Calculated properties

Compound	Space group	System	Method	Result
V2Ti	No. 227	-1.5% uniaxial strain along [111]	r²SCAN	lattice constant a 7.100 Å; density 5.561 g/cm³; mean distance to the nearest neighbour 2.633 Å; shortest distance from Ti to its first shell of neighbours 2.918 Å; longest distance from Ti to its first shell of neighbours 3.094 Å; mean transverse strain 0.881 %
TaZrHfS6	-	2D form, +0.75% biaxial strain in its plane	GGA-PBEsol	density of states within about 0.2 eV of the Fermi level 0.346 states/eV per atom
Al2ZnSiO6	No. 164	-	MACE-MPA-0+D3(BJ) (machine-learned potential)	volume 10.2 Å³/atom
Au3NaSe2	No. 164	-	vdW-DF-cx	formation energy -0.13 eV/atom